scalar-relativistic ωB97M-V gives an isolated pair of neutral Br and Tl atoms (lowest electronic state found, relative to the separate atoms) (remark: not checked against measurements; lacks spin-orbit coupling, which matters here) an interaction energy (1.1 Å apart) of 155.9 eV, an interaction energy (1.2 Å apart) of 100.7 eV, an interaction energy (1.3 Å apart) of 65.70 eV, an interaction energy (1.4 Å apart) of 42.88 eV, an interaction energy (1.5 Å apart) of 27.65 eV and an interaction energy (1.6 Å apart) of 17.33 eV. scalar-relativistic PBE0 gives an isolated neutral Ga–Hf atom pair (lowest-lying state found, measured from the free-atom dissociation limit) (remark: not checked against measurements) an interaction energy (0.35 Å apart) of 7833.6 eV, an interaction energy (0.4 Å apart) of 5276.6 eV, an interaction energy (0.45 Å apart) of 3687.0 eV, an interaction energy (0.5 Å apart) of 2646.4 eV, an interaction energy (0.6 Å apart) of 1415.5 eV and an interaction energy (0.7 Å apart) of 771.6 eV.